1. a Si vacancy near the interface of SiO2 on 4H-SiC(1-100), 1.1 Å into the 4H-SiC from interface 2, at a site bonded to 3 C + 1 O: HSE06 (remark: one site in one model; the defect moves or rebonds away from this site; this method missed its lab check) vertical (+2 → +1) level relative to the valence band maximum of 4H-SiC 1.78 eV, ionic relaxation energy in charge state +1 after a vertical transition from charge state +2 0.42 eV, vertical (+1 → +2) level relative to the valence band maximum of 4H-SiC 0.77 eV, ionic relaxation energy in charge state +2 after a vertical transition from charge state +1 0.58 eV, configuration coordinate displacement ΔQ for the +2/+1 transition 0.9 amu^½ Å